Computed values

r2SCAN on r2SCAN+rVV10 geometries gives a surface In atom (bonded to 5 O, and to N of the adsorbate; 1.6 Å below the adsorbate-free surface's top heavy atom) beside the adsorbed product of the step O-H* + SiH(NMe2)3 → O-SiH(NMe2)2* + HNMe2 on OH-terminated bixbyite In2O3(111) with a bridging OH density of 3.4 nm⁻² (areal coverage of 0.56 per square nanometer) (remark: the product may have lower forms) a Q_Bader of In (ground state) of 1.89 e and a net Bader charge of the core-ionized indium atom, core-hole charge included of 2.29 e. r2SCAN meta-GGA predicts that In interstitial in a-TiSi (inserted into the largest voids, then relaxed, average over sites) (remark: a learned potential made the glass) has a Bader charge of In at the transition state of the easiest hop of -0.39 e, a volume enclosed by the zero-flux surfaces around In at the lowest-barrier hop's saddle point of 21.3 Å³, a μ(In) at the saddle point, lowest-barrier hop of 0 μ_B and a nearest-neighbor distance of In at the saddle point of the lowest-barrier hop of 2.60 Å. r2SCAN meta-GGA gives In-for-Cu substitution in amorphous Cu50Zr50 (mean across local environments, one per site) (remark: a learned potential made the glass) a Bader charge on the In atom of -0.88 e, an In Bader volume of 22.5 Å³, a local magnetic moment of In of 0 μ_B and a separation of the indium atom from its closest neighbor of 2.55 Å. r2SCAN meta-GGA gives In hopping between interstitial positions in Nb4N3 (space group I4/mmm, #139) a q_Bader(In) at the transition state of -0.62 e, a m_In at the TS of 0 μ_B, a defect relaxation volume in the saddle-point configuration of 28.6 Å³, a minimum In-Nb distance at the transition state of 2.46 Å and a minimum In-N distance at the transition state of 2.95 Å. r2SCAN+rVV10 predicts that a single In atom on free-standing graphene with a V_C monovacancy, 2% biaxial tensile strain (where the adatom comes to rest) has a Bader charge on the In atom of 0.64 e, a m_Hirshfeld(In) of 0.27 μ_B, a net magnetic moment (spin) of 3 μ_B and a shortest In-C distance of 2.44 Å. r2SCAN meta-GGA predicts that indium on an osmium site at an I2-type (0001) stacking fault in Os (space group P6_3/mmc, #194) has an indium Bader net charge at the nearest site to the fault plane of 0.74 e, a nearest-neighbor distance of In on the site nearest the fault plane of 2.792 Å, a Bader charge on In in the bulk-like region far from the fault of 0.77 e, an In nearest-neighbour distance far from the fault plane of 2.752 Å and a relaxation volume at a bulk-like site far from the fault plane of 5.0 Å³. r2SCAN meta-GGA gives the S_P-P_In associate in ZB InP (charge +1, atom: In with 1 S at 2.52 Å and 3 P at 2.53 to 2.55 Å, 2.5 Å from the defect) a QTAIM atomic charge of In in the ground state of 0.90 e and a change in In Bader charge relative to the perfect crystal of 0.08 e. r2SCAN meta-GGA predicts that In interstitial in a-W4N (inserted into the largest voids, then relaxed, average over sites) (remark: a learned potential made the glass) has a net atomic charge of In at its resting site from Bader analysis of 0.15 e, a QTAIM atomic volume of In at the equilibrium position of 16.5 Å³, a magnetic moment of In at rest of 0 μ_B and a d_min(In–X) at rest, X = any neighbouring atom of 2.52 Å. r2SCAN meta-GGA predicts that In diffusion via vacancies in Ti3SiC2 (space group P6_3/mmc, #194) (substituting for Si, as a complex with a vacant Si site) has a q_Bader(In) at the transition state of -0.86 e, a m_In at the TS of 0 μ_B, a defect relaxation volume in the saddle-point configuration of 10.0 Å³, a minimum In-Ti distance at the transition state of 2.58 Å, a minimum In-Si distance at the transition state of 2.58 Å and a minimum In-C distance at the transition state of 3.26 Å. r2SCAN meta-GGA predicts that interstitial In in densified vitreous SiO2 (q = +1 e, averaged over the simulation cells) (remark: the glass is a bond-switching model) has an In Bader charge, transition-state configuration of migration of 0.89 e, a saddle-point net spin moment for migration of 0.0 μ_B, a closest-atom distance from In in the transition-state configuration for migration of 2.34 Å and a transition-state strain energy of the glass matrix for migration of 1.23 eV.